the Nb-Fe-In compound NbFe4In (F-43m) was studied in r²SCAN, where its Vzz(Nb) equals 0.00 ×10²¹ V/m², its Vzz(Fe) equals -9.42 ×10²¹ V/m², its quadrupole asymmetry parameter for iron equals 0.00 and its Vzz(In) equals 0.00 ×10²¹ V/m².